DFT results

Compound; Symmetry; System; Functional; Result
CuSb₂U; P4/nmm, #129; (1 0 1) facet, 7.8 Å slab; BEEF-vdW; net moment 0.65 μB per atom
AsBiHg; P3m1, #156; (112̄0) facet, 4.1 Å slab; r2SCAN meta-GGA; surface energy 0.21 J/m²
AgCNO; P2₁/m, #11; Re_Ag center, 1 out of 8; HISS; "calculated widest gap near the Fermi level 2.344 eV; calculated gap between filled and empty levels 2.344 eV; net spin moment of the cell 4 μB"
tantalum ditelluride (TaTe₂); R3m, #160; two-dimensional crystal, 1 layer thick; HSE06+D3(BJ); density of states within about 0.2 eV of the Fermi level 0.752 states/eV per atom